Calculated properties

Ti2Co2GeSi (space group P-6), +1.5% uniaxial strain along [0001]; PET-OMat-S (machine-learned potential); V/N 13.4 Å³/atom
L12 Pt3Ni (space group Pm-3m); MACE-MPA-0 (machine-learned potential); V/N 14.6 Å³/atom
C7GeSi8 (space group P3m1), at 2 GPa; rev-vdW-DF2; V/N 11.7 Å³/atom
Ge2O6SnZr (space group R3m), (10-10) biaxial strain, ε = -1%; LDA; V/N 13.5 Å³/atom